Crystal	Functional	Remark	Segregation energy from the same defect in bulk NiSi (negative if bound) [eV]
diffusion of the pair of substitutional S and a vacancy on Si sites along the (101) twin boundary in MnP-type NiSi	RPBE	not checked against measurements	-0.13